First-principles data

Crystal  Symmetry  Case  Theory  Remark  Result
Ca$_4$NiCo$_3$  #25  -  PBEsol  -  theoretical density 3.873 g/cc; mean nearest-neighbour distance 2.514 Å; a 3.939 Å; lattice parameter b 4.289 Å; lattice parameter c 10.04 Å; average distance from the Co site to its 2 nearest neighbors 2.166 Å
CeGa  Pm-3m  -  PBEsol+D3(BJ)  -  volume 22 Å³ per atom
Cs$_2$NaSmCl$_6$  #225  at 6 GPa  PBEsol  -  magnetic moment 0.5 μB per atom
Nb$_4$CrCuB$_4$  #83  -  HSE06  doubtful: it includes the strain energy of another functional's geometry  heat of formation -0.6 eV per atom